DFT results

| compound | space group | case | functional | HSE06 ionisation potential (IP) for the lowest-energy facet [eV] | electron affinity χ calculated with HSE06 [eV] |
|---|---|---|---|---|---|
| SrAg2S2 | I41/amd | (001) surface | HSE06, with the vacuum from r2SCAN+rVV10 | 5.25 | 2.29 |
| TlAlS2 | C2/c, No. 15 | (100) facet | HSE06, with the vacuum from r2SCAN | 6.59 | 3.72 |
| GaAlS3 | C2/m, No. 12 | (100) facet | HSE06, with the vacuum from r2SCAN+rVV10 | 6.58 | 3.94 |
| bismoclite (BiOCl) | - | (001) facet | HSE06, with the vacuum from r2SCAN+rVV10 | 8.19 | 4.62 |
| InGaSeS2 | Cmc2_1, No. 36 | (010) facet | HSE06, with the vacuum from r2SCAN+rVV10 | 6.69 | 4.58 |
| CsLuO2 | P6_3/mmc, No. 194 | (0001) facet | HSE06, with the vacuum from r2SCAN+rVV10 | 2.31 | -1.71 |
| MgGa2Se4 | I-42m, No. 121 | (101) facet | HSE06, with the vacuum from r2SCAN+rVV10 | 6.77 | 4.56 |
| InSiS3 | C2/m, No. 12 | (001) facet | HSE06, with the vacuum from r2SCAN+rVV10 | 6.67 | 4.25 |